First-principles data

amorphous In-Ga oxide (In:Ga = 1:2), H atom (neighbours Ga at 1.52 Å (which has 3 O); nearest O at 2.35 and 2.57 Å) at an O vacancy holding one H (charge -1; as H on metal; the missing O was bonded to 3 Ga; nearest metals Ga at 2.0 Å, Ga at 2.0 Å, Ga at 2.6 Å, In at 3.2 Å and Ga at 3.3 Å) by LAK on r2SCAN geometries (remark: such values missed their lab check, which had only other elements; a learned potential made the glass; metals trap two of the electrons, and in HSE06 such forms are almost never as stable as charge +1) -> ²H quadrupole coupling constant C_Q 0.090 MHz, EFG tensor asymmetry 0.07